Relaxed structures from a DFT study of C on Si's site near the interface of Al2O3 on 4H-SiC(0001)

They can include metastable forms and reference structures, such as a clean host or a free molecule. Learned potentials proposed many of the starting structures, and made any amorphous part.

A periodic cell (Al50C76H4O81Si74, charge +2), relaxed in HSE06:
285
Lattice="11.0974 0 0 -0.4268 11.0892 0 0.2194 0.2714 24.2736" pbc="T T T"
C 8.154 0.826 0.115
C 10.346 3.164 0.199
C 7.324 3.792 0.195
C 0.372 8.329 0.167
C 5.519 9.619 0.195
C 0.018 0.157 0.283
C 5.18 1.496 0.322
C 2.187 2.382 0.341
C 1.348 5.382 0.278
C 8.619 8.969 0.266
C 9.472 6.049 0.401
C 6.474 6.704 0.403
C 2.538 10.598 0.359
C 4.59 5.401 0.472
Si 6.477 0.27 0.82
Si 8.622 2.565 0.78
Si 5.68 3.199 0.845
Si 1.669 7.187 0.754
Si 0.436 1.897 0.886
Si 7.779 5.474 0.943
Si 6.874 8.473 0.851
Si 3.841 9.322 0.882
Si 0.826 9.998 0.927
Si 8.977 10.735 0.87
Si 3.482 1.161 1.011
Si 2.552 4.098 0.953
Si 10.732 4.829 1.024
Si 9.878 7.776 0.981
C 5.23 6.248 1.213
C 6.485 0.34 2.723
C 8.627 2.574 2.708
C 5.625 3.33 2.725
C 4.886 6.328 2.706
C 1.819 7.058 2.658
C 6.938 8.515 2.741
C 3.894 9.23 2.735
C 3.486 1.124 2.836
C 0.511 1.869 2.768
C 2.663 4.098 2.78
C 10.764 4.808 2.847
C 7.792 5.512 2.804
C 9.909 7.769 2.827
C 0.917 9.989 2.792
C 9.041 10.73 2.758
Si 3.114 5.842 3.34
Si 1.768 0.622 3.428
Si 9.893 1.36 3.399
Si 6.921 2.076 3.363
Si 3.942 2.849 3.427
Si 0.944 3.577 3.443
Si 9.049 4.28 3.433
Si 6.095 5.034 3.421
Si 0.106 6.545 3.418
Si 8.195 7.259 3.42
Si 5.233 8.046 3.393
Si 2.2 8.759 3.406
Si 10.31 9.502 3.432
Si 7.346 10.23 3.401
Si 4.357 10.963 3.4
C 3.09 5.807 5.241
C 1.782 0.612 5.3
C 9.898 1.357 5.288
C 6.909 2.084 5.26
C 3.932 2.839 5.298
C 0.952 3.569 5.308
C 9.049 4.295 5.307
C 6.06 5.043 5.291
C 0.102 6.531 5.294
C 8.189 7.262 5.297
C 5.206 8.012 5.272
C 2.214 8.741 5.285
C 10.319 9.493 5.304
C 7.338 10.22 5.283
C 4.348 10.953 5.279
Si 6.484 0.357 5.911
Si 3.494 1.103 5.917
Si 0.508 1.842 5.933
Si 8.61 2.574 5.927
Si 5.643 3.32 5.924
Si 2.657 4.077 5.918
Si 10.76 4.8 5.931
Si 7.77 5.535 5.929
Si 4.786 6.285 5.915
Si 1.802 7.018 5.925
Si 9.901 7.761 5.922
Si 6.912 8.499 5.925
Si 3.922 9.234 5.925
Si 0.932 9.972 5.929
Si 9.04 10.721 5.927
C 6.472 0.351 7.788
C 3.494 1.099 7.792
C 0.51 1.833 7.806
C 8.599 2.571 7.806
C 5.64 3.32 7.8
C 2.648 4.064 7.799
C 10.75 4.79 7.807
C 7.767 5.536 7.8
C 4.776 6.277 7.795
C 1.793 7 7.805
C 9.896 7.754 7.79
C 6.9 8.491 7.798
C 3.917 9.231 7.807
C 0.938 9.958 7.802
C 9.036 10.714 7.8
Si 0.082 0.097 8.43
Si 8.167 0.841 8.437
Si 5.203 1.591 8.421
Si 2.222 2.333 8.433
Si 10.312 3.055 8.427
Si 4.357 4.549 8.434
Si 9.471 6.035 8.441
Si 6.488 6.762 8.444
Si 3.494 7.503 8.445
Si 0.504 8.229 8.438
Si 8.608 8.982 8.431
Si 2.637 10.467 8.445
Si 7.341 3.827 8.457
Si 1.358 5.276 8.453
Si 5.625 9.718 8.454
C 8.142 0.827 10.329
C 5.198 1.597 10.289
C 2.223 2.33 10.337
C 10.294 3.03 10.299
C 4.354 4.537 10.325
C 9.479 6.041 10.31
C 6.486 6.752 10.319
C 3.479 7.494 10.336
C 0.503 8.21 10.325
C 8.595 8.981 10.3
C 2.631 10.472 10.342
C 10.753 11.165 10.309
C 7.346 3.84 10.368
C 1.346 5.249 10.358
C 5.611 9.708 10.354
Si 3.507 1.11 10.943
Si 0.499 1.811 10.89
Si 8.583 2.545 10.895
Si 5.644 3.31 10.917
Si 2.65 4.05 10.936
Si 10.702 4.762 10.945
Si 4.786 6.271 10.934
Si 1.772 6.97 10.947
Si 9.876 7.763 10.944
Si 3.903 9.217 10.945
Si 0.93 9.926 10.945
Si 9.023 10.696 10.892
Si 6.427 0.345 10.975
Si 7.799 5.59 11.023
Si 6.894 8.467 10.983
H 0.526 1.772 12.366
H 4.761 6.245 12.423
O 10.557 4.647 12.525
O 9.093 10.748 12.529
O 6.204 0.421 12.614
O 3.639 1.191 12.624
O 8.472 2.462 12.561
O 5.632 3.209 12.589
O 2.805 4.039 12.617
O 7.973 5.759 12.646
O 1.835 6.92 12.6
O 9.745 7.922 12.593
O 6.918 8.333 12.579
O 3.796 9.317 12.591
O 0.909 9.721 12.585
Al 4.059 2.908 13.535
Al 8.094 7.428 13.532
Al 4.253 10.876 13.47
Al 1.997 8.472 13.647
Al 6.903 2.316 13.725
Al 9.374 4.018 13.665
Al 10.129 9.431 13.661
Al 9.567 1.012 13.773
Al 2.552 5.358 13.956
O 10.343 2.564 14.181
O 10.448 11.073 14.448
O 7.956 1.001 14.607
O 5.123 1.911 14.633
O 7.729 3.736 14.577
O 8.674 8.895 14.608
O 2.704 10.08 14.602
O 3.921 4.332 14.741
O 2.85 7.016 14.72
O 0.452 8.748 14.717
Al 1.063 10.948 14.889
O 2.01 1.559 14.963
O 1.266 4.463 14.977
Al 0.717 2.707 15.113
O 9.758 5.148 15.06
O 7.644 6.795 15.235
O 5.094 10.505 15.173
Al 7.973 5.105 15.691
Al 6.672 11.168 15.785
Al 0.127 5.407 15.97
Al 3.768 9.561 16.061
Al 4.709 1.252 16.229
Al 8.131 8.351 16.204
Al 4.401 4.286 16.429
Al 2.796 7.091 16.475
Al 0.328 8.555 16.506
O 0.911 6.833 16.582
O 0.56 10.539 16.646
O 10.981 2.3 16.713
O 6.169 4.32 16.785
O 4.486 7.98 16.821
O 2.237 8.786 16.811
O 6.368 1.331 16.917
O 7.32 9.977 16.904
O 4.007 2.651 17.143
O 9.688 8.45 17.14
O 3.444 11.006 17.11
O 8.839 5.005 17.331
O 3.221 5.461 17.255
Al 0.247 0.807 17.573
O 0.315 4.65 17.642
Al 6.815 2.911 17.686
O 7.245 7.408 17.712
Al 10.016 3.505 17.772
Al 1.891 10.214 17.937
O 8.494 2.571 18.099
Al 5.591 7.767 18.18
Al 1.864 5.084 18.394
Al 8.56 6.407 18.361
O 1.836 0.866 18.472
Al 3.224 1.953 18.563
O 9.625 11.186 18.569
Al 7.068 10.302 18.675
O 0.523 9.067 18.76
Al 9.826 9.049 18.936
O 5.54 9.417 18.967
O 2.332 3.438 19.166
O 10.562 2.631 19.317
O 2.83 9.456 19.316
Al 9.13 1.434 19.414
O 6.088 3.418 19.381
O 9.716 7.222 19.413
O 4.535 1.012 19.544
O 7.312 0.796 19.58
O 1.743 6.418 19.616
O 5.243 6.499 19.57
O 8.137 9.304 19.615
Al 4.242 10.317 19.735
O 8.016 5.517 19.797
Al 6.366 5.092 19.968
Al 1.599 8.324 20.003
Al 0.962 2.86 20.148
Al 5.926 1.95 20.408
Al 9.334 6.344 20.936
O 1.454 1.364 21.049
O 10.105 9.655 21.017
Al 4.286 6.767 21.09
O 9.572 1.085 21.215
O 0.707 4.257 21.181
Al 1.579 5.931 21.41
Al 8.405 9.195 21.406
O 3.463 5.237 21.501
O 2.787 7.623 21.474
O 4.28 9.983 21.51
Al 10.713 11.307 21.488
O 4.385 2.357 21.615
O 1.276 9.426 21.553
O 11.015 6.996 21.654
O 7.187 2.341 21.789
O 6.392 5.126 21.825
O 8.111 7.413 21.767
O 9.246 4.761 22.009
O 7.121 10.349 21.953
Al 2.894 1.331 22.126
O 5.43 7.752 22.087
Al 8.213 0.929 22.377
Al 2.807 9.225 22.399
Al 3.861 3.851 22.474
Al 7.664 3.965 22.487
Al 10.97 8.67 22.477
Al 5.663 9.542 22.524
Al 10.857 4.291 22.697
Al 6.748 6.744 22.676
O 9.246 9.202 23.143
O 2.75 10.949 23.147
O 0.38 0.363 23.152
O 2.535 2.743 23.158
O 1.241 5.374 23.177
H 5.368 1.777 23.504
H 9.723 6.366 23.587
O 3.264 8.323 24.237
C 4.487 4.472 24.267

A periodic cell (Al50C76H4O81Si74, charge +1, net moment 1 μB), relaxed in HSE06:
285
Lattice="11.0974 0 0 -0.4268 11.0892 0 0.2194 0.2714 24.2736" pbc="T T T"
C 4.208 4.204 0.023
C 8.153 0.844 0.119
C 10.338 3.172 0.206
C 7.308 3.819 0.2
C 4.721 5.503 0.192
C 0.382 8.332 0.166
C 5.53 9.641 0.2
C 0.019 0.165 0.288
C 5.174 1.518 0.328
C 2.159 2.37 0.345
C 1.359 5.374 0.289
C 8.644 8.999 0.273
C 9.494 6.057 0.406
C 6.553 6.78 0.441
C 2.543 10.6 0.362
Si 1.678 7.181 0.748
Si 6.471 0.295 0.82
Si 8.609 2.591 0.779
Si 5.626 3.255 0.832
Si 0.432 1.901 0.883
Si 2.599 4.08 0.939
Si 7.793 5.506 0.941
Si 6.908 8.514 0.862
Si 3.851 9.327 0.877
Si 0.83 10.003 0.924
Si 8.985 10.755 0.869
Si 3.474 1.173 1.005
Si 10.749 4.836 1.025
Si 9.888 7.787 0.98
C 5.26 6.273 1.119
C 4.893 6.316 2.637
C 6.487 0.352 2.726
C 8.627 2.584 2.71
C 5.628 3.337 2.727
C 1.823 7.063 2.653
C 3.899 9.233 2.73
C 3.488 1.129 2.835
C 0.51 1.874 2.77
C 2.66 4.095 2.783
C 7.8 5.52 2.807
C 9.914 7.777 2.828
C 6.946 8.537 2.753
C 0.919 9.994 2.792
C 9.043 10.741 2.76
C 10.768 4.813 2.851
Si 3.132 5.839 3.304
Si 1.77 0.63 3.422
Si 9.893 1.371 3.396
Si 6.918 2.091 3.356
Si 3.944 2.86 3.421
Si 0.952 3.584 3.437
Si 9.052 4.29 3.43
Si 6.091 5.046 3.392
Si 0.113 6.55 3.411
Si 8.198 7.268 3.414
Si 5.237 8.029 3.363
Si 2.205 8.761 3.396
Si 10.313 9.51 3.428
Si 7.347 10.244 3.404
Si 4.36 10.968 3.392
C 3.098 5.814 5.226
C 1.784 0.618 5.299
C 9.9 1.365 5.288
C 6.911 2.092 5.26
C 3.935 2.843 5.297
C 0.954 3.574 5.309
C 9.053 4.301 5.308
C 6.063 5.052 5.279
C 0.107 6.537 5.292
C 8.194 7.269 5.296
C 5.21 8.013 5.258
C 2.218 8.747 5.28
C 10.322 9.5 5.303
C 7.342 10.232 5.287
C 4.352 10.959 5.276
Si 6.486 0.367 5.906
Si 3.498 1.109 5.91
Si 0.511 1.849 5.927
Si 8.611 2.582 5.922
Si 5.645 3.33 5.913
Si 2.662 4.085 5.906
Si 10.764 4.805 5.926
Si 7.77 5.541 5.919
Si 4.789 6.29 5.901
Si 1.81 7.021 5.913
Si 9.905 7.767 5.915
Si 6.913 8.505 5.913
Si 3.928 9.237 5.912
Si 0.936 9.978 5.922
Si 9.043 10.729 5.923
C 6.475 0.359 7.786
C 3.497 1.105 7.789
C 0.513 1.838 7.805
C 8.601 2.577 7.805
C 5.643 3.328 7.797
C 2.651 4.071 7.795
C 10.754 4.797 7.806
C 7.769 5.542 7.796
C 4.779 6.283 7.789
C 1.797 7.005 7.8
C 9.9 7.759 7.788
C 6.902 8.497 7.793
C 3.922 9.236 7.801
C 0.941 9.963 7.799
C 9.04 10.72 7.799
Si 0.086 0.102 8.427
Si 8.171 0.848 8.431
Si 5.206 1.599 8.415
Si 2.226 2.34 8.426
Si 10.315 3.062 8.421
Si 4.36 4.557 8.428
Si 1.362 5.282 8.448
Si 9.473 6.04 8.435
Si 6.489 6.768 8.437
Si 3.498 7.51 8.439
Si 0.507 8.234 8.432
Si 8.61 8.987 8.424
Si 5.629 9.725 8.447
Si 2.64 10.472 8.438
Si 7.343 3.833 8.451
C 8.147 0.833 10.325
C 5.2 1.603 10.285
C 2.226 2.337 10.334
C 10.297 3.036 10.296
C 4.356 4.543 10.325
C 9.48 6.046 10.307
C 6.487 6.759 10.313
C 3.483 7.503 10.334
C 0.504 8.216 10.32
C 8.598 8.986 10.297
C 5.617 9.717 10.35
C 2.633 10.476 10.338
C 10.757 11.169 10.309
C 7.348 3.845 10.368
C 1.349 5.256 10.358
Si 3.508 1.114 10.935
Si 0.503 1.817 10.886
Si 8.587 2.55 10.889
Si 5.645 3.315 10.916
Si 2.652 4.056 10.934
Si 10.703 4.766 10.943
Si 4.788 6.279 10.93
Si 1.775 6.979 10.944
Si 9.878 7.768 10.94
Si 3.91 9.228 10.943
Si 0.933 9.929 10.945
Si 9.026 10.7 10.889
Si 6.432 0.355 10.968
Si 7.8 5.595 11.018
Si 6.897 8.473 10.979
H 0.531 1.779 12.362
H 4.765 6.253 12.419
O 10.552 4.644 12.523
O 9.093 10.746 12.527
O 6.218 0.446 12.612
O 3.638 1.193 12.616
O 8.476 2.46 12.557
O 5.629 3.207 12.591
O 2.807 4.04 12.618
O 7.966 5.764 12.642
O 1.832 6.935 12.596
O 9.744 7.922 12.592
O 6.921 8.337 12.576
O 3.82 9.338 12.586
O 0.91 9.719 12.585
Al 4.056 2.895 13.532
Al 8.089 7.425 13.533
Al 4.266 10.889 13.475
Al 6.905 2.295 13.709
Al 9.374 4.005 13.664
Al 1.982 8.466 13.654
Al 10.123 9.423 13.666
Al 9.567 1.001 13.776
Al 2.554 5.337 13.973
O 10.344 2.554 14.18
O 10.445 11.063 14.451
O 7.956 0.99 14.608
O 5.103 1.871 14.623
O 7.725 3.724 14.57
O 8.669 8.886 14.613
O 2.7 10.063 14.601
O 3.92 4.31 14.75
O 2.845 6.996 14.724
O 0.444 8.742 14.723
Al 1.061 10.933 14.897
O 2.005 1.545 14.961
O 1.262 4.448 14.982
Al 0.714 2.692 15.121
O 9.756 5.135 15.056
O 7.643 6.783 15.233
O 5.105 10.475 15.164
Al 7.971 5.092 15.691
Al 6.669 11.157 15.789
Al 0.12 5.395 15.977
Al 3.772 9.544 16.057
Al 4.7 1.246 16.238
Al 8.126 8.341 16.214
Al 4.397 4.274 16.441
Al 2.79 7.078 16.482
Al 0.322 8.547 16.522
O 0.904 6.824 16.579
O 10.978 2.286 16.715
O 0.556 10.528 16.65
O 6.166 4.303 16.785
O 4.483 7.961 16.826
O 2.236 8.773 16.808
O 6.362 1.325 16.909
O 7.319 9.97 16.909
O 9.682 8.438 17.148
O 3.442 10.99 17.095
O 3.998 2.64 17.151
O 8.843 5.001 17.327
O 3.213 5.446 17.259
Al 0.247 0.797 17.586
O 0.314 4.638 17.643
Al 6.809 2.897 17.702
O 7.238 7.397 17.711
Al 10.014 3.495 17.779
Al 1.894 10.2 17.939
O 8.491 2.564 18.1
Al 5.584 7.752 18.196
Al 1.86 5.07 18.408
Al 8.555 6.398 18.367
O 1.842 0.851 18.468
Al 3.222 1.946 18.581
O 9.623 11.177 18.574
Al 7.066 10.29 18.686
O 0.525 9.046 18.756
Al 9.826 9.036 18.961
O 5.534 9.408 18.966
O 2.321 3.425 19.171
O 10.563 2.618 19.316
O 2.831 9.445 19.315
Al 9.124 1.423 19.421
O 6.078 3.408 19.382
O 9.707 7.211 19.423
O 4.537 0.999 19.532
O 7.31 0.788 19.574
O 1.736 6.405 19.619
O 5.237 6.49 19.579
O 8.13 9.288 19.622
O 8.012 5.499 19.79
Al 4.241 10.305 19.751
Al 6.362 5.084 19.98
Al 1.604 8.308 20.013
Al 0.954 2.853 20.166
Al 5.904 1.949 20.428
O 1.446 1.347 21.04
Al 9.316 6.336 20.954
O 10.1 9.642 21.006
Al 4.3 6.744 21.13
O 9.568 1.078 21.215
O 0.697 4.253 21.185
Al 1.598 5.91 21.422
Al 8.397 9.171 21.422
O 3.46 5.212 21.498
O 2.793 7.61 21.474
O 4.28 9.983 21.518
Al 10.705 11.295 21.494
O 4.374 2.336 21.608
O 1.278 9.412 21.554
O 11.011 6.989 21.657
O 7.182 2.338 21.788
O 6.386 5.117 21.815
O 8.089 7.394 21.783
O 9.241 4.752 22.01
O 7.125 10.348 21.954
Al 2.877 1.329 22.138
O 5.442 7.768 22.079
Al 8.209 0.929 22.384
Al 2.809 9.213 22.414
Al 3.891 3.84 22.514
Al 7.65 3.97 22.498
Al 10.973 8.654 22.48
Al 5.668 9.54 22.534
Al 10.854 4.3 22.709
Al 6.707 6.726 22.742
O 9.257 9.21 23.141
O 2.741 10.943 23.149
O 0.383 0.383 23.152
O 2.516 2.737 23.153
O 1.242 5.374 23.182
H 5.363 1.786 23.509
H 9.734 6.373 23.591
O 3.264 8.338 24.221

A periodic cell (Al50C76H4O81Si74), relaxed in HSE06:
285
Lattice="11.0974 0 0 -0.4268 11.0892 0 0.2194 0.2714 24.2736" pbc="T T T"
C 4.207 4.249 0.022
C 8.163 0.864 0.118
C 10.345 3.192 0.215
C 7.314 3.852 0.187
C 0.394 8.35 0.164
C 5.541 9.669 0.205
C 0.032 0.19 0.29
C 5.185 1.549 0.331
C 2.17 2.395 0.344
C 1.367 5.389 0.294
C 8.668 9.033 0.284
C 9.518 6.077 0.41
C 2.553 10.618 0.363
C 6.617 6.865 0.513
Si 1.688 7.194 0.743
Si 6.476 0.323 0.817
Si 8.611 2.621 0.77
Si 5.613 3.309 0.814
Si 0.447 1.927 0.879
Si 2.635 4.11 0.93
Si 7.806 5.555 0.932
Si 6.936 8.566 0.888
Si 3.865 9.346 0.871
Si 0.84 10.023 0.92
Si 9 10.784 0.869
Si 3.485 1.198 0.998
Si 10.764 4.857 1.026
C 5.296 6.286 1.035
Si 9.899 7.807 0.981
C 4.893 6.315 2.579
C 6.496 0.379 2.727
C 8.633 2.608 2.707
C 5.636 3.358 2.723
C 1.83 7.081 2.651
C 3.906 9.252 2.727
C 3.497 1.149 2.832
C 0.518 1.895 2.77
C 2.661 4.111 2.785
C 7.812 5.539 2.809
C 9.924 7.798 2.83
C 6.956 8.578 2.779
C 0.927 10.014 2.791
C 9.051 10.764 2.764
C 10.777 4.834 2.855
Si 6.922 2.12 3.346
Si 3.148 5.854 3.283
Si 5.243 8.032 3.336
Si 1.78 0.652 3.416
Si 9.901 1.396 3.389
Si 3.953 2.885 3.412
Si 0.963 3.606 3.434
Si 9.059 4.314 3.426
Si 6.093 5.071 3.367
Si 0.123 6.571 3.408
Si 8.203 7.291 3.408
Si 2.215 8.78 3.389
Si 10.32 9.532 3.424
Si 7.354 10.275 3.412
Si 4.37 10.988 3.385
C 3.108 5.838 5.218
C 5.217 8.032 5.245
C 1.795 0.641 5.296
C 9.91 1.39 5.286
C 6.921 2.12 5.256
C 3.945 2.866 5.295
C 0.963 3.598 5.31
C 9.065 4.326 5.308
C 6.071 5.08 5.269
C 0.119 6.562 5.293
C 8.206 7.294 5.293
C 2.228 8.771 5.278
C 10.332 9.524 5.302
C 7.354 10.263 5.294
C 4.363 10.982 5.273
Si 6.496 0.397 5.898
Si 3.508 1.133 5.903
Si 0.522 1.873 5.922
Si 8.622 2.609 5.914
Si 5.654 3.36 5.902
Si 2.673 4.111 5.898
Si 10.775 4.83 5.921
Si 7.778 5.566 5.909
Si 4.798 6.314 5.893
Si 1.824 7.045 5.908
Si 9.915 7.79 5.91
Si 6.922 8.529 5.899
Si 3.94 9.259 5.902
Si 0.947 10.002 5.915
Si 9.055 10.756 5.919
C 6.488 0.392 7.779
C 3.507 1.13 7.786
C 0.525 1.863 7.802
C 8.615 2.606 7.8
C 5.652 3.358 7.791
C 2.663 4.101 7.793
C 10.767 4.825 7.805
C 7.779 5.568 7.791
C 4.787 6.311 7.788
C 1.811 7.035 7.803
C 9.91 7.784 7.785
C 6.914 8.524 7.782
C 3.936 9.266 7.796
C 0.952 9.99 7.795
C 9.056 10.746 7.797
Si 0.101 0.128 8.428
Si 8.188 0.876 8.417
Si 5.217 1.629 8.403
Si 2.237 2.37 8.418
Si 10.329 3.09 8.414
Si 7.352 3.86 8.443
Si 4.37 4.586 8.426
Si 1.375 5.312 8.448
Si 9.483 6.065 8.431
Si 6.499 6.796 8.427
Si 3.514 7.544 8.443
Si 0.516 8.263 8.428
Si 8.621 9.012 8.416
Si 5.646 9.758 8.433
Si 2.649 10.496 8.435
C 8.174 0.865 10.309
C 5.212 1.633 10.275
C 2.238 2.37 10.325
C 10.316 3.066 10.288
C 4.366 4.575 10.331
C 9.489 6.068 10.307
C 6.497 6.788 10.302
C 3.502 7.553 10.346
C 0.507 8.248 10.316
C 8.61 9.011 10.291
C 5.648 9.762 10.33
C 2.637 10.502 10.337
C -0.326 11.195 10.316
C 7.357 3.868 10.364
C 1.363 5.292 10.365
Si 6.465 0.4 10.94
Si 3.516 1.139 10.914
Si 0.518 1.845 10.882
Si 8.609 2.58 10.872
Si 5.654 3.342 10.918
Si 2.662 4.087 10.937
Si 10.716 4.794 10.945
Si 4.8 6.316 10.932
Si 1.787 7.027 10.94
Si 9.882 7.79 10.937
Si 9.041 10.723 10.885
Si 7.803 5.62 11.007
Si 6.908 8.503 10.967
Si 3.947 9.291 10.953
Si 0.94 9.948 10.966
H 0.551 1.814 12.357
H 4.788 6.283 12.42
O 8.506 2.476 12.541
O 10.554 4.645 12.525
O 9.091 10.749 12.526
O 6.305 0.558 12.596
O 3.647 1.224 12.587
O 5.638 3.215 12.6
O 2.815 4.046 12.628
O 7.946 5.779 12.63
O 1.809 7 12.58
O 9.726 7.925 12.59
O 6.919 8.357 12.563
O 3.961 9.488 12.568
O 0.888 9.718 12.61
Al 4.065 2.867 13.516
Al 8.059 7.417 13.529
Al 4.359 10.996 13.475
Al 6.949 2.255 13.645
Al 9.392 3.968 13.661
Al 1.861 8.41 13.72
Al 10.081 9.396 13.687
Al 9.576 0.966 13.798
Al 2.557 5.24 14.046
O 10.355 2.517 14.183
O 10.43 11.019 14.478
O 7.962 0.966 14.614
O 5.033 1.738 14.583
O 7.729 3.691 14.553
O 8.617 8.877 14.621
O 2.634 9.942 14.612
O 2.785 6.901 14.746
O 3.925 4.23 14.78
O 0.355 8.656 14.755
Al 1.05 10.882 14.914
O 1.995 1.486 14.979
O 1.254 4.38 15.022
O 9.76 5.094 15.053
O 5.107 10.422 15.15
Al 0.707 2.631 15.154
O 7.639 6.748 15.225
Al 7.976 5.057 15.682
Al 6.66 11.124 15.79
Al 0.103 5.344 16.006
Al 3.754 9.484 16.025
Al 4.667 1.197 16.244
Al 8.099 8.306 16.227
Al 4.388 4.225 16.478
Al 2.766 7.026 16.507
O 0.88 6.77 16.615
Al 0.29 8.494 16.573
O 10.96 2.23 16.73
O 0.537 10.474 16.661
O 6.156 4.254 16.783
O 4.464 7.906 16.811
O 2.215 8.713 16.824
O 6.338 1.298 16.886
O 7.304 9.942 16.919
O 3.425 10.926 17.068
O 3.974 2.59 17.16
O 9.647 8.384 17.172
O 8.844 4.972 17.319
O 3.196 5.393 17.274
Al 0.236 0.744 17.606
Al 6.796 2.851 17.709
O 0.303 4.582 17.661
O 7.209 7.358 17.7
Al 9.999 3.45 17.799
Al 1.891 10.153 17.936
O 8.48 2.521 18.102
Al 5.556 7.71 18.2
Al 1.841 5.03 18.434
Al 8.535 6.368 18.37
O 1.839 0.802 18.462
Al 3.203 1.911 18.609
O 9.609 11.129 18.587
Al 7.045 10.241 18.7
O 0.502 8.993 18.754
Al 9.802 8.992 19.01
O 5.503 9.372 18.957
O 2.3 3.385 19.186
O 10.55 2.575 19.326
O 2.81 9.415 19.324
Al 9.109 1.375 19.434
O 6.052 3.357 19.358
O 9.674 7.168 19.448
O 4.522 0.961 19.528
O 7.295 0.747 19.565
O 1.722 6.376 19.621
O 5.201 6.456 19.565
O 8.094 9.231 19.637
O 7.975 5.455 19.768
Al 4.225 10.269 19.767
Al 6.326 5.042 19.968
Al 1.583 8.277 20.03
Al 0.932 2.826 20.194
Al 5.887 1.922 20.44
O 1.446 1.317 21.037
Al 9.235 6.306 20.982
O 10.069 9.586 20.998
Al 4.287 6.731 21.143
O 9.57 1.031 21.212
O 0.687 4.234 21.196
Al 1.594 5.888 21.432
O 3.436 5.199 21.49
O 2.768 7.606 21.473
Al 8.356 9.08 21.454
O 4.271 9.98 21.531
Al 10.709 11.238 21.499
O 4.372 2.323 21.596
O 1.253 9.42 21.557
O 11.006 6.971 21.658
O 7.183 2.293 21.779
O 6.33 5.004 21.761
O 8.018 7.323 21.83
O 9.228 4.713 21.996
O 5.43 7.776 22.044
O 7.125 10.318 21.96
Al 2.874 1.337 22.143
Al 8.214 0.895 22.386
Al 2.794 9.215 22.421
Al 3.932 3.849 22.526
Al 7.627 3.947 22.48
Al 10.96 8.62 22.484
Al 5.67 9.509 22.543
Al 10.841 4.311 22.718
Al 6.475 6.593 22.907
O 2.524 2.746 23.148
O 9.26 9.199 23.147
O 2.729 10.95 23.149
O 0.368 0.405 23.152
O 1.239 5.379 23.189
H 5.372 1.806 23.512
H 9.733 6.393 23.594
C 5.098 5.814 24.244
O 3.269 8.358 24.215
